DFT results

amorphous HfO2 with 6.7 F per nm², with adsorbed HfCl4, molecular adsorption, coverage 0.84 nm⁻² by ωB97M-V//r²SCAN+rVV10 (remark: not checked against measurements; one small patch, and a learned potential made the glass; the surface is metastable, as it has a lower form; a bond of the surface opens) → energy of adsorption, negative when adsorption is favorable -2.07 eV
SiMe2Cl2 adsorbed on bare Si(100), with buckled dimers (p(2×2)), molecular adsorption, coverage 0.85 nm⁻² by rev-vdW-DF2//r²SCAN+rVV10 (remark: the same calculation in r2SCAN+rVV10 missed its lab check; at best metastable, as a reacted form is lower in r2SCAN+rVV10) → energy of adsorption, negative when adsorption is favorable -0.58 eV